Formula  Symmetry  Case  Method  Remark  Result
cubic Ni$_7$Ag  Fm$\bar{3}$m, no. 225  Co dopant on a Ni site (next to 2 Ag and 10 Ni), 3.57% Co doping  PBEsol  doubtful  M$_{tot}$ per cell 16.23 μ_B
rhombohedral BiSbSe$_3$  R3m, no. 160  -  MACE-MPA-0+D3(BJ) (machine-learned potential)  -  Hill shear modulus 16.29 GPa; modulus of elasticity (Hill average) 42.42 GPa; elastic stiffness c11 70.58 GPa; elastic stiffness c12 27.46 GPa; elastic stiffness c13 25.46 GPa; elastic stiffness c33 39.03 GPa